## RuO2(001) surface [C2/m, #12], 10.8 Å slab
vdW-DF-C09 results
E_surf: 1.4 J/m^2

## Sc3RuRh2Ga3(10-10) surface [P-62m, #189], 6.3 Å slab
HSE06 results
work function φ: 3.7 eV

## Mg2IrSi2 [P4/mbm, #127], neutral Ir monovacancy (V_{Ir}), 40-atom cell, μi = μi(pure element)
LAK results
remark: doubtful: it includes the strain energy of another functional's geometry
defect formation enthalpy ΔHf: 4.5 eV

## V4Co5Sb5 [I-4, #82], Zr at the vanadium position (Zr_{V}), 1 of 8 replaced
PET-OMat-S (machine-learned potential) results
substitutional energy: -0.9 eV

## Zr3Pd4Ge2Si2 [C2/m], neutral Zr vacancy (6-fold site), 33-atom cell, from the pure elements
r2SCAN results
defect formation enthalpy ΔHf: 3.0 eV

## HfZr3Zn2In5 [Pm, #6]
rVV10 results
remark: doubtful: it includes the strain energy of another functional's geometry
ΔH_mix relative to Zr4Zn2In5 (P2/m) and Hf4Zn2In5 (P2/m): -2.372 meV per atom

## Ni6SbTe2 [I4mm, #107], Se at the Te position (Se_{Te}) (8-fold site), 1 of 8 replaced
r2SCAN results
lattice constant a: 3.777 Å
c-axis length: 18.96 Å
mean dopant-site bond length (CN = 8): 2.544 Å
relative variation of the volume per atom: -0.773 %

## InGaAl4P6 [P1]
PET-OMAD-S (machine-learned potential) results
modulus of rigidity (Hill average): 39.44 GPa
VRH Young's modulus: 101.5 GPa
highest zone-center phonon frequency of the computed cell: 438.9 1/cm
ΔH_mix relative to InAl2P3 (Cc) and GaAl2P3 (Cc): 4.220 meV per atom
VRH Poisson's ratio: 0.286
Vickers hardness HV from an empirical formula: 5.956 GPa

## YHSe2, neutral Y vacancy in a sheet, 32-atom cell
r²SCAN+D3(BJ)-ATM results
remark: doubtful
electron affinity χ: 5.2 eV

## Mg2TaPt3 [P4/mmm], (110) surface, 8.1 Å film
HISS results
computed band gap: 0.0 eV

## Sc4AsBi3 [Cmmm, #65], neutral Bi monovacancy (V_{Bi}) (site 1 of 2), periodic cell with 32 atoms
HSE06 results
density of states within about 0.4 eV of the Fermi energy: 0.327 states/eV per atom

## NaAcPb2Se3S [Imm2]
PBEsol results
enthalpy of formation: -1.1 eV atom⁻¹

## AlIn3As4 [P-43m]
GW (G₀W₀@PBE) results
computed band gap: 0.8 eV

## Nb2Ru3Al(110) surface [P4/mmm, #123], 8.7 Å slab
HSE06 results
computed band gap: 0.0 eV

## MgPt5Ga [P4/mmm]
v2-sregTM results
density of states within about 0.4 eV of the Fermi energy: 0.737 states/eV per atom

## AuAsO4 [C2/c, #15]
N12 results
remark: doubtful: it relaxed to a cell whose proportions differ from the given one's by over 8%
electron band mass: 2.33 m_e